Computed values

1. ZnInGaO4 [R3m], Co on Zn's site, ordered model, charge +1, 4 unpaired electrons, no free-carrier scattering, 1e20 defects/cm³, averaged over directions: r2SCAN + T-matrix and Boltzmann transport (remark: this method missed its lab check on dopants that give free carriers; the defect's scattering is probably a little low; leaves out scattering by the defect's spin or reorientation; the change in the bonds probably reaches beyond the atoms calculated; the real, disordered material conducts heat much less well) phonon thermal conductivity at 300 K with defect-induced force-constant changes but no mass difference 22.3 W/m·K
2. alpha-Ga2O3, point defect Ni_Ga, defect conc. 1E20/cm3, q = -1, 2 unpaired e⁻, excl. free-carrier scattering: HSE06 (partly with r2SCAN force constants) + T-matrix and Boltzmann transport (remark: the same calculation in r2SCAN missed its lab check on dopants that give free carriers; the defect's scattering is probably a little low; leaves out scattering by the defect's spin or reorientation) κ_lat perpendicular to c at 300 K 14.0 W/m·K, phonon thermal conductivity parallel to the c-axis at T = 300 K 15.4 W/m·K
3. bixbyite In2O3 [Ia-3], point defect Zn_In, C2-symmetric In site, neutral, 1 unpaired electron, 1×10²⁰ defects cm⁻³: PBEsol (partly with r2SCAN force constants) + T-matrix and Boltzmann transport (remark: the same calculation in r2SCAN missed its lab check; leaves out scattering by the defect's spin or reorientation; the change in the bonds probably reaches beyond the atoms calculated; sensitive to a small gap between the defect's levels) lattice thermal conductivity at 300 K with defect scattering from the mass difference only 12.6 W/m·K, phonon thermal conductivity at 300 K with defect-induced force-constant changes but no mass difference 11.6 W/m·K
4. 4H-SiC, point defect Al_C, 4H host, Al at a hexagonal C site (off-site relaxed, interstitial + vacancy-like), charge +3, 2 unpaired electrons, without free-carrier scattering, 1e20 defects per cm³, averaged over all directions: PBEsol (partly with r2SCAN force constants) + T-matrix and Boltzmann transport (remark: the same calculation in r2SCAN missed its lab check on dopants that give free carriers; leaves out scattering by the defect's spin or reorientation; from a small supercell, whose images affect the defect strongly) lattice thermal conductivity at 300 K with defect scattering from the mass difference only 370 W/m·K
5. hexagonal GaN, point defect Cu_Ga, zero charge, 2 unpaired e⁻, directional avg.: r2SCAN + T-matrix and Boltzmann transport (remark: this method missed its lab check; leaves out scattering by the defect's spin or reorientation; rough, as it's largely extrapolated to long waves; rough, as its electronic state depends on the k-points) κ_L at 300 K with 1 × 10²¹ defects/cm³ 37.4 W/m·K
6. wurtzite ZnO, point defect Au_Zn, q = +1, Au relaxed off-site, no electron–phonon scattering, defect density 1e20 cm⁻³, isotropic average: PBEsol (partly with r2SCAN force constants) + T-matrix and Boltzmann transport (remark: the same calculation in r2SCAN missed its lab check on dopants that give free carriers; sensitive to a small gap between the defect's levels) lattice thermal conductivity at 300 K with defect scattering from the mass difference only 29.5 W/m·K